DFT results

strontium fluoride in Fm-3m, fluorite-type structure, in shear on (001) along [110], other stresses relaxed
functional: DFT (r2SCAN)
remark: not checked against measurements; approximate; only a few wavevectors were tested
true stress at the first instability (by a soft phonon): 5.89 GPa
engineering shear strain at the first instability: 21.8 %